ordered SnS$_{0.5}$SeTe$_{0.5}$ (#156), at 4 GPa
functional: PBE+D3(BJ)
V/N: 24 A^3/atom

rock salt sodium fluoride, -1% biaxial strain in the (111) plane
functional: DFT-PBEsol
theoretical bandgap energy: 6.0 eV
expt.: unstrained NaF (NaCl structure, Fm-3m): band gap 12.0 eV (approximate value)